At the HSE06 level, N_Si in zinc-blende Si0.5Ge0.5 (an ordered alloy, charge 0, spin 1/2, about Td symmetry, nucleus: Ge with 4 Si at 2.40 to 2.41 Å, 8.05 Å from the atom with the most spin, mean of 12 alike) (remark: rough, as it's sensitive to the k-mesh; the isotropic part lacks core polarization) shows a ⁷³Ge principal hyperfine coupling constant of smallest magnitude of -4.11 MHz, a ⁷³Ge principal hyperfine coupling constant of intermediate magnitude of -4.26 MHz and a principal ⁷³Ge HFCC of greatest magnitude of -4.48 MHz.
At the HSE06 level, V_Ge in germanium (Ge) (at the measured lattice, charge -2, spin 1, about C3v symmetry, nucleus: Ge with 4 Ge at 2.45 to 2.51 Å, 2.51 Å from the atom with the most spin, mean of 6 alike) (remark: the ground state is unsure; probably depends on the cell's size; sensitive to the k-mesh; rough, as it's sensitive to the k-mesh; the isotropic part lacks core polarization) shows a ⁷³Ge principal hyperfine coupling constant of smallest magnitude of -5.51 MHz, a ⁷³Ge principal hyperfine coupling constant of intermediate magnitude of -5.92 MHz and a principal ⁷³Ge HFCC of greatest magnitude of -10.3 MHz.